Within HSE06, Cr2Rh [Fd-3m] is found to have a density of states within about 0.2 eV of the Fermi level of 0.416 states/eV per atom, a shear modulus (Hill average) of 142.0 GPa, a Young's modulus (Hill average) of 365.5 GPa, an elastic constant C11 of 435.4 GPa, an elastic constant C12 of 210.8 GPa and an elastic constant C44 of 166.2 GPa. Within HSE06, Zr3MnO [Pm-3m] (uniaxial [110] strain of -3%) is found to have a density of states within about 0.2 eV of the Fermi level of 0.528 states/eV per atom, a spin polarisation near the Fermi level of -36.46 %, a largest spin moment on one atom of 4.415 μB, an energy relative to the unstrained cell of 9.212 meV/atom and a uniaxial stress, positive in tension of -5.420 GPa. Within BEEF-vdW, Zr5Mo [Cmmm] is found to have a density of states within about 0.2 eV of the Fermi level of 1.295 states/eV per atom. Within r2SCAN+D3(BJ), GaIn3As4 [P-3m1] (+4.5% shear deformation between [1-100] and [0001]) (remark: doubtful) is found to have a density of states within about 0.2 eV of the Fermi level of 0.360 states/eV per atom. Within TPSS, HfPd5Zn [P4/mmm] (in the NbPd5Zn lattice) is found to have a density of states within about 0.2 eV of the Fermi level of 0.515 states/eV per atom. Mg4CuGa [I422] (+1.5% biaxial strain parallel to (100)) was studied in r2SCAN, where its density of states within about 0.2 eV of the Fermi level equals 0.334 states/eV per atom and its mean in-plane stress, positive in tension equals 0.787 GPa. Au3Ag2 [C2/m] (+2.4% biaxial strain in (001), no Poisson relaxation) was studied in r2SCAN+rVV10, where its density of states within about 0.2 eV of the Fermi level equals 0.255 states/eV per atom, its energy relative to the unstrained cell equals 17.01 meV/atom and its mean in-plane stress, positive in tension equals 6.177 GPa. HfZrGa [P4/nmm] was studied in r2SCAN, where its density of states within about 0.2 eV of the Fermi level equals 0.855 states/eV per atom. IrPtNiSi3 [R3m] was studied in HSE06, where its density of states within about 0.2 eV of the Fermi level equals 0.349 states/eV per atom, its shear modulus (Hill average) equals 32.33 GPa, its Young's modulus (Hill average) equals 90.61 GPa, its elastic constant C11 equals 193.7 GPa, its elastic constant C12 equals 149.2 GPa and its elastic constant C13 equals 109.7 GPa. Within HSE06, Sr2LuWO6 [C2/m] (+4.5% shear deformation between [100] and [010]) is found to have a density of states within about 0.2 eV of the Fermi level of 0.313 states/eV per atom, an energy relative to the unstrained cell of 3.371 meV/atom and a shear stress of 1.918 GPa. TiO [P-62m] (+4.5% biaxial strain in the (0001) plane) was studied in LDA, where its density of states within about 0.2 eV of the Fermi level equals 0.166 states/eV per atom. Within HSE06, Ti3WAu2 [P4/mmm] is found to have a density of states within about 0.2 eV of the Fermi level of 0.529 states/eV per atom and a spin polarisation near the Fermi level of -7.98 %. Within TPSS, Ti2CuB2 [P4/mbm] is found to have a density of states within about 0.2 eV of the Fermi level of 0.539 states/eV per atom. Within HISS+SOC, LuScZnIn [I4/mmm] (-1.5% biaxial strain in the (110) plane) is found to have a density of states within about 0.2 eV of the Fermi level of 0.471 states/eV per atom, an energy relative to the unstrained cell of 1.684 meV/atom and a mean in-plane stress, positive in tension of -1.023 GPa. Mo2CuC [P63/mmc] was studied in HSE06, where its density of states within about 0.2 eV of the Fermi level equals 0.395 states/eV per atom. Within HSE06, Ni6GeSi2 [P-62m] (remark: doubtful: it relaxed to a cell whose proportions differ from the given one's by over 8%) is found to have a density of states within about 0.2 eV of the Fermi level of 0.186 states/eV per atom. Within r2SCAN, MnGaGe [P4/nmm] is found to have a density of states within about 0.2 eV of the Fermi level of 0.507 states/eV per atom, a spin polarisation near the Fermi level of -24.04 % and a largest spin moment on one atom of 3.317 μB. As measured, it has an ordered moment of 1.66 μB (Cu2Sb type, for Mn, M(I) site). YAgSi [P6_3mc] (in the YAgGe lattice) was studied in HSE06, where its density of states within about 0.2 eV of the Fermi level equals 0.099 states/eV per atom. Within LDA, Zr2MoAu [Fm-3m] (+2% biaxial strain parallel to (001)) is found to have a density of states within about 0.2 eV of the Fermi level of 0.821 states/eV per atom and a mean Fermi velocity of 3.881 10⁵ m/s. Within r2SCAN, Ba2CuAuO4 [P4/mmm] (-3% biaxial strain in (100), no Poisson relaxation) is found to have a density of states within about 0.2 eV of the Fermi level of 0.436 states/eV per atom, a spin polarisation near the Fermi level of -49.21 %, a largest spin moment on one atom of 0.144 μB and a mean in-plane stress, positive in tension of -6.265 GPa. VSe2 [P63/mmc] (on the lattice of VS2) was studied in r2SCAN+D3(BJ), where its density of states within about 0.2 eV of the Fermi level equals 0.183 states/eV per atom, its spin polarisation near the Fermi level equals -20.44 % and its largest spin moment on one atom equals 0.930 μB. Ti2PdAg [Fm-3m] (in the Sc2PdAg lattice) was studied in PBEsol+SOC, where its density of states within about 0.2 eV of the Fermi level equals 1.550 states/eV per atom, its largest spin moment on one atom equals 0.671 μB and its largest orbital moment on one atom, in size equals 0.002 μB. In2AlP3 [Cm] was studied in LDA, where its density of states within about 0.2 eV of the Fermi level equals 0.354 states/eV per atom. Within HSE06, WMoRu6 [P-6m2] is found to have a density of states within about 0.2 eV of the Fermi level of 0.813 states/eV per atom. Mn3Ga2Al [Cmmm] (+4.5% shear deformation between [010] and [001]) was studied in PBEsol, where its density of states within about 0.2 eV of the Fermi level equals 0.498 states/eV per atom, its spin polarisation near the Fermi level equals -33.10 %, its largest spin moment on one atom equals 2.420 μB, its energy relative to the unstrained cell equals 9.398 meV/atom and its shear stress equals 5.232 GPa. Within AM05, ZnSbP [I2_12_12_1] is found to have a density of states within about 0.2 eV of the Fermi level of 0.015 states/eV per atom. Within HSE06, ErZrTi2P2 [I4mm] is found to have a density of states within about 0.2 eV of the Fermi level of 0.892 states/eV per atom, a spin polarisation near the Fermi level of -65.01 % and a largest spin moment on one atom of 2.646 μB. Within optB86b-vdW, Mg4Pt3AuGa2 [C2] (+3% biaxial strain in (001), no Poisson relaxation) is found to have a density of states within about 0.2 eV of the Fermi level of 0.320 states/eV per atom. Cr2Co [Fd-3m] was studied in r2SCAN+rVV10 (remark: doubtful: the average over energy may be far from the value at the Fermi level itself, and can even change the other way), where its density of states within about 0.2 eV of the Fermi level equals 0.923 states/eV per atom. rock-salt zinc sulfide was studied in PBEsol, where its density of states within about 0.2 eV of the Fermi level equals 0.245 states/eV per atom and its mean Fermi velocity equals 3.654 10⁵ m/s. Ag4Cu2Ga [I4/mmm] was studied in LDA, where its density of states within about 0.2 eV of the Fermi level equals 0.282 states/eV per atom. Pd2AuAl [P4/mmm] was studied in PBEsol, where its density of states within about 0.2 eV of the Fermi level equals 0.315 states/eV per atom, its mean Fermi velocity equals 8.311 10⁵ m/s, its shear modulus (Hill average) equals 53.31 GPa, its Young's modulus (Hill average) equals 145.5 GPa, its elastic constant C11 equals 236.5 GPa and its elastic constant C12 equals 136.6 GPa.